DFT results

r2SCAN+SOC run on cubic SrTl3(111) surface (No. 221), 14.1 Å thick layer finished: work function φ = 3.30 eV
r²SCAN run on orthorhombic Ag3PSe4 (No. 31), Mo dopant on an Ag site (site 2 of 2), 1 out of 12 finished: calculated widest gap in the density of states around EF = 0.229 eV, calculated gap between the highest occupied and lowest unoccupied levels = 0.000 eV